DFT results

- C4H2Cl2O3 (P-1): r2SCAN+rVV10 conduction-band density-of-states effective mass 5.3 mₑ, 300 K effective density of conduction-band states N_C 3.1e+20 per cm³, spacing of the two lowest CBs 0.02 eV, hole effective mass m_p* 4.8 mₑ, density of states effective mass of holes 6.5 mₑ, valence band effective density of states N_v at 300 K 4.1e+20 per cm³
- SrCaZnSbAs (Cmc21): r2SCAN+rVV10 conduction-band density-of-states effective mass 0.48 mₑ, 300 K effective density of conduction-band states N_C 8.4e+18 per cm³, spacing of the two lowest CBs 0.57 eV, hole effective mass m_p* 0.41 mₑ, density of states effective mass of holes 0.56 mₑ, valence band effective density of states N_v at 300 K 1.1e+19 per cm³
- C10H8Br2CuN2 (C2/c): r2SCAN+rVV10 conduction-band density-of-states effective mass 9.9 mₑ, 300 K effective density of conduction-band states N_C 7.8e+20 per cm³, energy distance to the next-lowest conduction band with the same spin orientation 0.00 eV, E_CBM(opposite spin) − E_CBM 0.55 eV, hole effective mass m_p* 5.3 mₑ, density of states effective mass of holes 4.1 mₑ
- Pb2HgS2I2 (C2/m): r2SCAN+rVV10 conduction-band density-of-states effective mass 0.63 mₑ, 300 K effective density of conduction-band states N_C 1.2e+19 per cm³, spacing of the two lowest CBs 0.78 eV, hole effective mass m_p* 2.3 mₑ, density of states effective mass of holes 5.3 mₑ, valence band effective density of states N_v at 300 K 3e+20 per cm³